Simulation summary

reaction HBr* → Br* + H* on Mo/N-terminated β-Mo2N(001) | harmonic transition-state theory on RPBE//rev-vdW-DF2 (remark: the saddle is mainly another motion than the bond's breaking) | base-10 logarithm of the forward reaction rate constant in s⁻¹ at 200 °C: 12.3 | base-10 logarithm of the forward reaction rate constant in s⁻¹ at 300 °C: 12.4 | base-10 logarithm of the forward reaction rate constant in s⁻¹ at 400 °C: 12.4 | base-10 logarithm of the per-site reverse rate constant in s⁻¹ at 300 °C and unit coverages: -4.7 | log10 of the reaction probability per incident gas molecule at 300 °C: -2.1